crystal; space group; system; method; remark; result
HfTa4C5; I4/mmm; -; GAM; doubtful: it includes the strain energy of another functional's geometry; ΔHf -0.11 eV atom⁻¹
Rh2SrB2N; I4/mmm, No. 139; K replacing Sr (K_Sr), 1 of 5 replaced; r2SCAN; -; energy of substitution 2.51 eV
Nb2Zr2CN; P4mm, No. 99; neutral Zr vacancy (V_Zr) (next to 1 N), 24 atoms per supercell, pure elements as reference; PET-MAD-S 1.6 (machine-learned potential); -; ΔEf 2.96 eV
Ga2AgPt2(100) surface; P4/mbm, No. 127; 7.4 Å thick film; r2SCAN; -; surface energy per unit area 1.46 J m-2
HgCdS2(11-20) surface; R3m, No. 160; 4.1 Å thick film; LDA; -; surface energy per unit area 0.47 J m-2
BiPt2Te3; P-3m1, No. 164; neutral Te vacancy (V_Te), 36 atoms per supercell, pure elements as reference; r2SCAN; -; ΔEf 1.86 eV
cuprite (cuprous oxide); -; Rh replacing Cu (Rh_Cu), 1 of 16 replaced; PET-OMAD-S+D3(BJ) (machine-learned potential); -; energy of substitution 0.96 eV
HgAg3; Pm-3m, No. 221; Al replacing Hg (Al_Hg), 1 of 8 replaced; OFR2; -; N(E) within ~0.4 eV of EF 0.276 states/eV per atom
Ag2MgGeSe4; I-4, No. 82; -; PET-OMat-S (machine-learned potential); -; ΔHf -0.47 eV atom⁻¹
Au5Ta(10-10) surface; P-62m, No. 189; 4.3 Å thick film; optB88-vdW; -; work function φ 5.25 eV
Ag2PdF5; C2/c, No. 15; -; PBEsol; -; B0 55 GPa
InGaAl8N10; P4/m; -; RPA@r2SCAN; -; ΔHf -1.07 eV atom⁻¹